DFT results

Q: What does HSE06 give for Al₆Cu (space group C2/m, No. 12)?
A: The mean atomic volume is 15.6 A^3/atom.

Q: What does r2SCAN give for K₄SeSO₆ (space group P3m1, No. 156) (biaxially strained by -2% in the (0001) plane)?
A: The mean atomic volume is 18.0 A^3/atom.